Simulation summary

compound	symmetry	system	theory	result
La6IrTe2	P31m	Cl at the Te position, substitution level 1/6	GGA-PBEsol	N(E) within ~0.4 eV of EF 0.979 states/eV per atom
Mg4Au3Ga	P4/mmm	(110) face, d_slab = 11.6 Å	OFR2	N(E) within ~0.2 eV of EF 0.351 states/eV per atom